Task: estimate the rev-vdW-DF2 result for Se/2H-WSe2 (adatom on a free-standing monolayer, εxx = εyy = +4%).
Answer: stable charge state at midgap Fermi level 0.00 e

Q: What does HSE06 hybrid DFT give for Cr on Mo's site beside O on S's site in free-standing monolayer 2H-MoS2?
A: The stable charge state at midgap Fermi level is 0.00 e, the largest stable q (signed) is 0.00 e and the lowest accessible stable charge state q is -1 e.

Q: What does HSE06 hybrid DFT give for Re_Mo+V_Te defect complex in free-standing 2H-MoTe2 single layer?
A: The stable charge state at midgap Fermi level is 0.00 e, the largest stable q (signed) is 1 e and the lowest accessible stable charge state q is -1 e.

Task: estimate the HSE06 hybrid DFT result for V_N–In_B pair in isolated 1L h-BN.
Answer: stable charge state at midgap Fermi level 0.00 e, largest stable q (signed) 1 e and lowest accessible stable charge state q -1 e

Task: estimate the r²SCAN+rVV10 result for substitutional chlorine on the sulfur sublattice of an unsupported 2H-WS2 monolayer at 2% tensile biaxial strain.
Answer: stable charge state at midgap Fermi level 1 e

Q: What does rev-vdW-DF2 give for Ga-for-Ge substitution in suspended single-layer GeSe with puckered (phosphorene-like) structure?
A: The stable charge state at midgap Fermi level is -1 e.

Q: What does r²SCAN+rVV10 give for substitutional Se on the Pt site in freestanding 1T-PtSe2 monolayer?
A: The stable charge state at midgap Fermi level is 0.00 e.

Task: estimate the r²SCAN+rVV10 result for interstitial H inside the layer in free-standing monolayer 1T-ZrS2.
Answer: stable charge state at midgap Fermi level 1 e

Task: estimate the r²SCAN+rVV10 result for Se on W's site in free-standing monolayer WSSe (Janus 2H).
Answer: stable charge state at midgap Fermi level 0.00 e

Q: What does r²SCAN+rVV10 give for Na adatom on a freestanding 1T-phase SnS2 monolayer?
A: The stable charge state at midgap Fermi level is 1 e.

Q: What does dielectric-dependent range-separated hybrid r²SCAN give for vanadium incorporated in place of hafnium in a single 1T-HfS2 layer in vacuum?
A: The stable charge state at midgap Fermi level is -1 e, the largest stable q (signed) is 2 e and the lowest accessible stable charge state q is -2 e.

Task: estimate the dielectric-dependent range-separated hybrid r²SCAN result for the Na adatom defect in free-standing monolayer MoSe2 (2H phase).
Answer: stable charge state at midgap Fermi level 1 e, largest stable q (signed) 1 e and lowest accessible stable charge state q 0.00 e

Task: estimate the rev-vdW-DF2 result for an adatom of Cl on free-standing monolayer 1T-SnSe2.
Answer: stable charge state at midgap Fermi level 1 e